HSE06 hybrid DFT run on chalcopyrite ZnGeP₂, Rh at the Zn position, 10% Rh-doped (remark: doubtful) finished: calculated widest gap near the Fermi level = 0.655 eV [experimental value: undoped ZnGeP2 (chalcopyrite, I-42d): band gap = 2.2 eV (0 K, direct)]
CAM-B3LYP run on Ge₆S₃Se₂Te (Cm), neutral Te antisite on the Se site (site 2 of 2), 36-atom supercell finished: calculated widest gap near the Fermi level = 2.831 eV, calculated gap between filled and empty levels = 2.831 eV